Formula  Space group  System  Method  Remark  Result
Nb-substituted TaSi2(10-12) (Si-terminated, one Si → Nb, site depth 0.4 Å)  -  -  RPBE on rescaled rev-vdW-DF2 geometries  the same calculation in rev-vdW-DF2 missed its lab check on pure metals  E_f(Nb_Si) with respect to solid Nb and Si 1.51 eV; E_segr from a like site at 4.2 Å depth to this site (negative if exothermic) -0.29 eV
amorphous 5:1:6 indium-gallium-zinc oxide  -  Ga atom (bonded to 4 O; 3.90 Å from the defect) at an O vacancy (charge 0; the missing O was bonded to 1 In and 3 Zn; nearest metals In at 1.8 Å, Zn at 1.9 Å, Zn at 2.1 Å, Zn at 2.7 Å and Zn at 3.7 Å)  r2SCAN  such values missed their lab check; a learned potential made the glass; the sign means little, as η is near 1  C_Q (e²qQ/h) of ⁷¹Ga -17.6 MHz; quadrupolar asymmetry parameter ηQ 0.94
NTi  Fm-3m  ordered Cl-for-N substitution (1 per 8 N sites), neutral Ti8N7Cl cell of symmetry Fm-3m, in tension along [100], other stresses relaxed  PBEsol  -  true tensile stress at 15% strain 27.7 GPa; true tensile stress at 17.5% strain 27.5 GPa; true tensile stress at 20% strain 26.9 GPa
second intermediate in the aqueous cleavage of the Si-Sb bond of SiF3-SbH2 (a cluster model of antimony-doped silicon) by HF  -  3 further explicit waters, etchant at 1 mol/L, associative path; at this point: adduct  B3LYP-D4/C-PCM  -  Si–Sb(leaving group) distance 2.672 Å; length of the new Si-O bond 2.035 Å; new bond–leaving group bond angle 90 deg
β-ZrF4(100)  -  reaction Zr* + 4 F* + N2H4(g) → Zr vacancy + ZrF4(N2H4)(g) at a top Zr atom (originally bonded to 6 F), 1.54 nm² cell  RPBE//r2SCAN+rVV10  not checked against measurements  overall reaction energy per removed atom -0.01 eV
free-standing (100) slab of polar orthorhombic (Pca21) Hf0.5Zr0.5O2 with 6 cation layers  -  polar axis c, Hf and Zr in alternating planes, 1×2 cell, bare, doped with 1 Ca for Hf and 1 O vacancy per 51 Å² cell, dopants in the second cation layer at the face with the lower vacuum level before doping  PBEsol on r2SCAN+rVV10 geometries  not checked against measurements; includes a move of the O vacancy to the surface  dopant solution energy per Ca atom, rock-salt CaO consumed and monoclinic HfO2 released 0.398 eV per Ca; vacuum-level offset relative to its undoped value (high-E_vac face minus low-E_vac face, labelled prior to doping) 0.13 eV
Ge dangling bond back-bonded to two Ge and one O near the SiO2/Ge(001) interface  -  0.6 Å into the Ge from interface 1, total charge 0, reaction: Ge• + HCl → Ge-Cl + H  r2SCAN+rVV10  one path at one site in one model; a route with other bond changes is lower; the released atom ends up bonded, not free; an end point may not be fully relaxed; may include a change elsewhere in the stack; more than one step, with one saddle converged; not checked against measurements  reverse activation energy 0.67 eV
NTa  P-6m2  Ga diffusion by exchange with a vacancy, substituting for N, as a complex with a vacant N site  r2SCAN  -  Bader charge of Ga in the lowest-energy configuration -0.92 e; magnetic moment of Ga in the lowest-energy state 0 μB; ground-state relaxation volume 13.3 Å^3; shortest Ga-Ta distance in the lowest-energy state 2.34 Å; shortest Ga-N distance in the lowest-energy state 2.94 Å
reaction H2* + Br* → HBr* + H* on Sc/Si-terminated ScSi(010) (axes c < a < b)  -  -  optB88-vdW//rev-vdW-DF2  not checked against measurements  ΔE_rxn (species adsorbed separately) 2.10 eV
gaseous TaCl4(NC4H8)  -  name: tetrachloro(pyrrolidino)tantalum  G0W0@ωB97X-D3(BJ)//ωB97X-D3(BJ)  not checked against measurements  binding energy of occupied level 25 counted down from the HOMO, degenerate levels counted once 25.0 eV; binding energy of occupied level 26 counted down from the HOMO, degenerate levels counted once 28.8 eV
aqueous oxidation of the Si-C bond in Si(OH)2F-CH3, a cluster model of a low-k organosilicate, by H2O2 with F⁻  -  3 additional explicit water molecules, 1 M preassociated etchant, stepwise oxidation  ωB97M-V/SMD//B3LYP-D4  this method missed its lab check; the change with temperature is unreliable; probably too high, as this functional overestimates saddles with a long O-O bond  effective activation Gibbs energy at 80 °C (maximum rise above the lowest preceding minimum, reactants included) 153.2 kJ mol⁻¹; log10(k_Eyring/s⁻¹) per bond at 80 °C with 1 mol/L pre-associated etchant -9.8
H-covered Ge(001)-2×1  -  reaction Si2H6(g) + H* → Si2H5* + H2(g) (exchange with a surface group; the molecule's Si atom gives one of its own H atoms to the leaving group, and takes the surface's) at a surface Sn atom next to Ge, 2.56 nm² cell  ωB97M-V//r2SCAN+rVV10 with a CCSD(T) cluster correction  not checked against measurements  forward reaction barrier from the adsorbed state 2.39 eV; TS energy vs. separated reactants 1.93 eV; energy barrier of the reverse surface reaction, from adsorbed products 2.58 eV; energetic span of the reaction path, desorption included (largest rise from any state to a later one) 2.39 eV